DFT results

- orthorhombic SnGeO4 in No. 31, (100) slab, 7.7 Å film: HSE06@PBE calculated band gap E_g 1.92 eV
- monoclinic BiNa3O4 in No. 13, neutral Bi vacancy, 32-atom cell: DFT-r2SCAN average outward displacement of the defect's nearest neighbors 0.224 Å, largest atomic shift in the host crystal 0.310 Å